Simulation summary

## Hf-Re-Os compound Hf2ReOs [#225], (110)-oriented surface
r2SCAN results
surface energy γ: 2.84 J/m2

## cubic ZrMnF6
r²SCAN+U results
highest magnetic moment on any atom: 4.28 Bohr magnetons
spontaneous magnetization: 0.00 T
energy by which FM order is favored over the best competing order: -1 meV per magnetic atom

## rubidium strontium niobium oxide RbSr2Nb3O10 [#127]
r2SCAN results
compression modulus: 95 GPa

## anatase TiO2 [#141]
the study of doping limits (r²SCAN, against HSE06's band edges) results
CBM energy minus n-type Fermi-level pinning energy: -0.938 eV
p-type doping limit relative to the valence band maximum: 1.74 eV